| Formula | Symmetry | experimental value | Theory | Result |
|---|---|---|---|---|
| Pd$_3$NiZn$_2$ intermetallic | P4/mmm, #123 | - | PBEsol+SOC | net magnetization 0.09 μ_B/atom |
| Na2O | P-3m1 | Na2O (Fm-3m): formation enthalpy -414.22 kJ/mol (298.15 K) | RPA@r2SCAN | heat of formation -1.27 eV/atom |